| Compound | Space group | Case | Method | Result |
|---|---|---|---|---|
| BaSrCrO4 | P21/m | (010) surface, 11.5 Å film | HSE | surface energy 0.47 J/m2 |
| LiNaTe(100) slab | No. 62 | slab thickness = 11.4 Å | LDA | electron affinity 3.99 eV |